First-principles data

Ca-Ni-Sn compound CaNi2Sn (Pmma, no. 51)
functional: r2SCAN
nearest neighbours (Ni–Ni): 2.50 Å
nearest neighbours (Ni–Sn): 2.55 Å
nearest neighbours (Ca–Ni): 2.75 Å

K3P2 (C2/c)
functional: r²SCAN+rVV10
nearest neighbours (P–P): 2.17 Å
nearest neighbours (K–P): 3.25 Å
nearest neighbours (K–K): 3.35 Å

Hf-Ag-In compound Hf4AgIn3 (I4/mmm, no. 139)
functional: r2SCAN
nearest neighbours (Hf–Ag): 3.06 Å
nearest neighbours (Hf–In): 3.06 Å
nearest neighbours (In–In): 3.09 Å

LaRh2Cu2B (Cmm2)
functional: r2SCAN
nearest neighbours (Rh–B): 2.11 Å
nearest neighbours (Cu–B): 2.19 Å
nearest neighbours (Cu–Cu): 2.52 Å
nearest neighbours (La–Rh): 3.05 Å
nearest neighbours (La–Cu): 3.09 Å

Ba2ZnB2S6 (C2/m)
functional: r2SCAN
nearest neighbours (B–S): 1.80 Å
nearest neighbours (Zn–S): 2.46 Å
nearest neighbours (Ba–S): 3.20 Å

orthorhombic F4GdK
functional: r2SCAN
nearest neighbours (Gd–F): 2.24 Å
nearest neighbours (K–F): 2.58 Å

BrLa3O4 (Cmcm, no. 63)
functional: r2SCAN
nearest neighbours (La–O): 2.31 Å
nearest neighbours (La–Br): 3.35 Å

Ca-Pd-Au compound Ca2PdAu6 (P-3m1, no. 164)
functional: r2SCAN
nearest neighbours (Pd–Au): 2.71 Å
nearest neighbours (Ca–Au): 3.11 Å

RhHf3S6 (R-3)
functional: r2SCAN
nearest neighbours (Rh–S): 2.50 Å
nearest neighbours (Hf–S): 2.53 Å

titanium vanadium germanide (Ti2VGe6) (C222, no. 21)
functional: r2SCAN
nearest neighbours (Ge–Ge): 2.62 Å
nearest neighbours (V–Ge): 2.62 Å
nearest neighbours (Ti–Ge): 2.64 Å

Ti-V-Rh-Ga compound TiVRhGa (F-43m, no. 216)
functional: r2SCAN
nearest neighbours (Ti–Rh): 2.66 Å
nearest neighbours (Ti–V): 2.66 Å
nearest neighbours (V–Ga): 2.66 Å

Al2B2O7Ra (R32, no. 155)
functional: r2SCAN
nearest neighbours (B–O): 1.37 Å
nearest neighbours (Al–O): 1.68 Å
nearest neighbours (Ra–O): 2.89 Å

Zn-Al compound ZnAl7 (Fm-3m, no. 225)
functional: r2SCAN
nearest neighbours (Al–Al): 2.81 Å
nearest neighbours (Zn–Al): 2.81 Å

ScCuAgGa (F-43m)
functional: r2SCAN
nearest neighbours (Cu–Ga): 2.75 Å
nearest neighbours (Sc–Ag): 2.75 Å
nearest neighbours (Sc–Cu): 2.75 Å

barium thorium plutonium sulfide (Ba2ThPuS6) (P2_1/c, no. 14)
functional: r²SCAN+rVV10
nearest neighbours (Pu–S): 2.66 Å
nearest neighbours (Th–S): 2.75 Å
nearest neighbours (Ba–S): 3.15 Å

ScHfRh2 (P4/mmm)
functional: r2SCAN
nearest neighbours (Hf–Rh): 2.80 Å
nearest neighbours (Sc–Rh): 2.80 Å